{"formula": "reaction IrCp(CO)2* → Ir(CO)2* + (Cp)* on Ir(211) precovered with 5.5 H per nm²", "case": "1.82 nm² cell", "xc": "r²SCAN+rVV10//rev-vdW-DF2", "remark": "the same calculation in rev-vdW-DF2 missed its lab check on clean surfaces' barriers; an adsorbate's ring lies on the surface, and has nearly left its metal; the saddle is mainly another motion than the bond's breaking", "activation barrier relative to the adsorbed reactant [eV]": 0.16}
{"formula": "Al(CH3)2Cl* dissociation into Al(CH3)Cl* and CH3* on Rh(100)", "xc": "rev-vdW-DF2", "remark": "this method missed its lab check; it probably has a faster way to split; the saddle is mainly another motion than the bond's breaking", "activation barrier relative to the adsorbed reactant [eV]": 0.01, "E_TS − E(gas-phase reactant) [eV]": -2.23}